First-principles data

GGA-PBEsol gives the (100) face of Zr2N2O (space group No. 139) (6.0 Å film) a calculated VBM–CBM gap of 2.23 eV. PET-OMat-S+D3(BJ) (machine-learned potential) predicts that a hafnium atom occupying a titanium lattice site in ZrTi2H4 (space group No. 227) (1 in 16) has a ΔE_sub of 0.35 eV.